Within GGA-PBEsol, F substituting for O (3-fold site) in K2Li2RhO4 (C2/m) (1 in 16) is found to have a M_tot per cell of 3 μ_B and a largest local spin magnetic moment μ_spin of 0.519 μ_B.
The F_{O} defect (site 1 of 3) in MnMg3O4 (Pmmm) (on 1 of 16 sublattice sites) was studied in PBEsol+SOC (remark: doubtful), where its M_tot per cell equals 0.045 μ_B, its largest local spin magnetic moment μ_spin equals 4.255 μ_B and its largest magnitude of the atomic orbital moment μ_L equals 0.023 μ_B.
The Sb_{Zn} defect in BaZnP2O7 (barium zinc pyrophosphate) (P-1) (on 1 of 4 sublattice sites) was studied in r²SCAN, where its M_tot per cell equals 1 μ_B and its largest local spin magnetic moment μ_spin equals 0.243 μ_B.
Within AM05, the neutral Li_{i} defect in RbGeSbBr6 (P312) (periodic cell with 27 atoms) is found to have a M_tot per cell of 1 μ_B.
The Li_{Se} defect (site 1 of 2) in GaSe (gallium selenide) (P-6m2) (on 1 of 16 sublattice sites) was studied in r²SCAN+D3(BJ)-ATM (remark: doubtful), where its M_tot per cell equals 1 μ_B.
The Gd_{Ba} defect in BaLi2CsBr5 (P4/mmm) (on 1 of 4 sublattice sites) was studied in r²SCAN, where its M_tot per cell equals 7.911 μ_B and its largest local spin magnetic moment μ_spin equals 7.556 μ_B.
Within r²SCAN, Mg substituting for Li in LiBaOH (P4/nmm) (1 in 8) (remark: doubtful) is found to have a M_tot per cell of 0.120 μ_B and a largest local spin magnetic moment μ_spin of 0.004 μ_B.
The C_{N} defect (site 3 of 6) in AlIn3Sc4N8 (Pmm2) (on 1 of 16 sublattice sites) was studied in GGA-PBEsol (remark: doubtful), where its M_tot per cell equals 0.099 μ_B and its largest local spin magnetic moment μ_spin equals 0.016 μ_B.
Within r²SCAN+rVV10, Hg substituting for Ga in orthorhombic LaGaO3 (Pnma) (1 in 8) is found to have a M_tot per cell of 1 μ_B and a largest local spin magnetic moment μ_spin of 0.246 μ_B.
Within r²SCAN, the Ti_{Cu} defect in chalcopyrite CuBS2 (with 25% titanium) is found to have a M_tot per cell of 2.932 μ_B and a largest local spin magnetic moment μ_spin of 1.622 μ_B.
Nb substituting for Sn in Sr2SnF8 (C2/m) (1 in 4) was studied in r²SCAN, where its M_tot per cell equals 1 μ_B.
Within r²SCAN, the Pt_{Al} defect in 2H delafossite silver aluminate (with 12.5% platinum) (remark: doubtful) is found to have a M_tot per cell of 0.188 μ_B and a largest local spin magnetic moment μ_spin of 0.086 μ_B.
Within PBEsol+SOC, the Se_{Cl} defect (site 2 of 2) in RbCl (rubidium chloride) (R3m) (on 1 of 14 sublattice sites) (remark: doubtful: the moment doesn't fit the electron count, so bands are partly filled on this k-mesh) is found to have a M_tot per cell of 0.792 μ_B, a largest local spin magnetic moment μ_spin of 0.379 μ_B and a largest magnitude of the atomic orbital moment μ_L of 0.049 μ_B.
The F_{O} defect (next to 1 B and 1 P) in BaBPO5 (barium borophosphate) (P3121) (on 1 of 15 sublattice sites) was studied in GGA-PBEsol, where its M_tot per cell equals 1 μ_B and its largest local spin magnetic moment μ_spin equals 0.137 μ_B.
Within r²SCAN+rVV10, the Re_{Ag} defect in AgNCO (P21/m) (on 1 of 8 sublattice sites) is found to have a M_tot per cell of 4 μ_B.
Within r²SCAN, the Ce_{Sr} defect in Ruddlesden-Popper strontium orthotitanate (I4/mmm) (on 1 of 10 sublattice sites) (remark: doubtful) is found to have a M_tot per cell of 0.875 μ_B and a largest local spin magnetic moment μ_spin of 0.887 μ_B.
Within PBEsol+SOC, the Hf_{Sc} defect in ScCs2Cl5 (P4/mmm) (on 1 of 4 sublattice sites) is found to have a M_tot per cell of 0.991 μ_B, a largest local spin magnetic moment μ_spin of 0.355 μ_B and a largest magnitude of the atomic orbital moment μ_L of 0.296 μ_B.
Within PBEsol+D3(BJ), the Cd_{In} defect in GaInSe2 (Pmma) (on 1 of 8 sublattice sites) (remark: doubtful: the moment doesn't fit the electron count, so bands are partly filled on this k-mesh) is found to have a M_tot per cell of 0.555 μ_B and a largest local spin magnetic moment μ_spin of 0.025 μ_B.
The P_{S} defect in Cd3SSe2 (Cc) (on 1 of 6 sublattice sites) was studied in r²SCAN (remark: doubtful: the moment doesn't fit the electron count, so bands are partly filled on this k-mesh), where its M_tot per cell equals 0.739 μ_B and its largest local spin magnetic moment μ_spin equals 0.216 μ_B.
Within DFT-LDA, the neutral Cu_{i} defect in SnCl2 (stannous chloride) (C2/m) (periodic cell with 27 atoms) (remark: doubtful) is found to have a M_tot per cell of 0.000 μ_B and a largest local spin magnetic moment μ_spin of 0.000 μ_B.
Within HSE, the In_{Sn} defect in SnAgMn2Se4 (I-42m) (on 1 of 4 sublattice sites) is found to have a M_tot per cell of 0.523 μ_B and a largest local spin magnetic moment μ_spin of 4.355 μ_B.
The Cl_{Se} defect (site 4 of 4) in ZnMgSSe (Pm) (on 1 of 8 sublattice sites) was studied in AM05 (remark: doubtful: the run may have ended in a false, metastable or unconverged electronic or spin state), where its M_tot per cell equals 0.000 μ_B and its largest local spin magnetic moment μ_spin equals 0.000 μ_B.
Within r²SCAN+D3(BJ), vanadium replacing germanium in GeO2 (germanium dioxide) (I4/m) (with 25% vanadium) is found to have a M_tot per cell of 1 μ_B and a largest local spin magnetic moment μ_spin of 0.887 μ_B.
Within GGA-PBEsol, the neutral Ca_{La} defect (site 1 of 2) in La2CaSe4 (P2/m) (periodic cell with 28 atoms) (remark: doubtful) is found to have a M_tot per cell of 0.428 μ_B and a largest local spin magnetic moment μ_spin of 0.072 μ_B.